Simulation summary

strontium tantalum nitride Sr2TaN3 [Cmc21], interstitial Sr, in the growth that favours it most by r2SCAN with HSE06 band edges (remark: further charges may be stable) => formation energy at the VBM for charge state +2 -0.92 eV
Ba2SnTe2S2 [P21/m], holes by HSE06 + spin-orbit coupling => thermopower S with 1e+21 carriers/cm³ at 300 K 20 μV K⁻¹
Gd3Sb5O12 [I-43m], at 300 K by DFT (r2SCAN) => lattice thermal conductivity κL for 100 nm grains 1.3 W/mK, heat capacity at constant volume (Cv) 2.09 MJ/(m³ K), anharmonic linewidth/frequency (heat-capacity-weighted, %) 4.5, cubic-to-harmonic force ratio in percent at classical thermal displacements 15
La6CAs2 [P21/c] by r2SCAN+rVV10 => net spin moment 0.00 μB per atom